Calculations on a pair made of a Ba-for-Hf substitution and a S-for-O substitution in baddeleyite-type hafnium oxide (-2 charge state, on the oxygen site with 3 hafnium neighbors between 2.04 and 2.14 Å) with DFT-r2SCAN (remark: such values missed their lab check) yield an initial-state shift in O 1s core-electron binding energy (ΔCEBE) from its perfect-crystal value, for a single atom 3.6 Å from the defect center of -0.75 eV, an initial-state shift in O 1s core-electron binding energy (ΔCEBE) from its perfect-crystal value, for a single atom 3.7 Å from the defect center of -0.86 eV, an initial-state shift in O 1s core-electron binding energy (ΔCEBE) from its perfect-crystal value, for a single atom 3.8 Å from the defect center of -0.32 eV, an initial-state shift in O 1s core-electron binding energy (ΔCEBE) from its perfect-crystal value, for a single atom 4.0 Å from the defect center of -0.61 eV, an initial-state shift in O 1s core-electron binding energy (ΔCEBE) from its perfect-crystal value, for a single atom 4.4 Å from the defect center of -0.66 eV and an initial-state shift in O 1s core-electron binding energy (ΔCEBE) from its perfect-crystal value, for a single atom 5.4 Å from the defect center of -0.62 eV.

Calculations on a C atom (in C5H5; bonded to H and 2 C, and to 2 Ta of the surface; one of 4 alike) of the adsorbed product of the step RuCp2 → Ru(C5H5)* + C5H5* on clean Ta(110) (surface concentration Γ = 0.81 nm⁻²) with r²SCAN ΔSCF on r²SCAN+rVV10 geometries (remark: its lab check passed, but had no case like this; the product may have lower forms) yield a C 1s core-level binding energy (CLBE, Fermi-level reference, aligned to one measured peak) of 284.06 eV.